First-principles data

MS-B86bl predicts that La4Ge2SSe (Cmmm) (at 2 GPa) has a density of states within about 0.2 eV of the Fermi energy of 0.264 states/eV per atom. DFT-r2SCAN gives cubic Ru₁₁Si₅ (No. 221) a net magnetization of 0.29 μB/atom.